Simulation summary

crystal & symmetry & system & method & remark & work function [eV] & observed \\
\hline
MoPt2 & - & (001) film, about 12 Å thick, with Ni for the outermost Pt & optB88-vdW & - & 5.29 & - \\
trigonal AuNiPdSn(11$\bar{2}$0) surface & P3m1, trigonal & t$_{film}$ = 8.0 Å & PBE & - & 4.61 & - \\
epsilon-Ag3Sn & Pmmn & (100) surface, 9.6 Å film & r²SCAN & doubtful & 4.49 & - \\
rhombohedral elemental bismuth(0001) surface & R$\bar{3}$m, rhombohedral & t$_{film}$ = 11.6 Å & LDA & doubtful & 4.39 & Bi (A7, R-3m): work function 4.36 eV (photoelectric) \\
CdI2-type iron dibromide & - & two-dimensional (2D) nanosheet, 1 layer thick & r²SCAN+rVV10 & - & 5.23 & - \\
Fe2Ni3 & R-3m & (10-11) surface, 8.5 Å film & PBEsol & - & 4.67 & - \\
ordered Mg$_{0.5}$Cd$_{0.5}$ & - & film with its surfaces parallel to the (110) planes, ≈8-Å-thick layer & PBE & - & 3.81 & - \\
monoclinic NiRuSi$_2$(100) surface & P2$_1$, monoclinic & t$_{film}$ = 13.7 Å & PBEsol & - & 4.46 & - \\
SrGe2 & P-3m1 & (11-20) surface, 8.2 Å film & RPBE+D3 & - & 3.39 & - \\
monoclinic N$_6$Ti$_5$Zr(010) surface & C2/m, monoclinic & t$_{film}$ = 4.6 Å & r²SCAN+rVV10 & - & 3.35 & - \\
MoS$_3$SeTa & - & two-dimensional (2D) nanosheet & LDA & doubtful & 6.10 & - \\
zinc-blende tantalum(IV) carbide(110) surface & - & t$_{film}$ = 5.1 Å & r²SCAN+SOC & - & 3.99 & TaC (Fm-3m): work function 3.93 eV (298 K) \\